{"formula": "trigonal barium antimonate (BaSb2O6)", "sg": "P-31m", "case": "Cl atom occupying an O lattice site (ClO), Δμ at the growth limit of lowest defect ΔHf", "xc": "r2SCAN with HSE06 band edges", "defect formation energy with EF halfway between the VBM and CBM [eV]": 0.98}
{"formula": "tetragonal ZnBeGe2N4", "sg": "I-4", "case": "Sb atom occupying a Ge lattice site (SbGe), Wyckoff position 2d (0, 0.5, 0.75), chemical potentials set by the host's decomposition products", "xc": "r2SCAN with HSE06 band edges", "defect formation energy with EF halfway between the VBM and CBM [eV]": 2.40}
{"formula": "Ca6HfO8", "sg": "Fm-3m", "case": "La on Ca's site, in the growth that favours it most", "xc": "r2SCAN with HSE06 band edges", "remark": "further charges may be stable", "defect formation energy with EF halfway between the VBM and CBM [eV]": -0.82}
{"formula": "rhombohedral CdGa4Sb4Se", "sg": "R3m", "case": "Li atom occupying a Cd lattice site (LiCd), Δμ at the growth limit of lowest defect ΔHf", "xc": "r2SCAN+rVV10 with HSE06 band edges", "defect formation energy with EF halfway between the VBM and CBM [eV]": 0.16}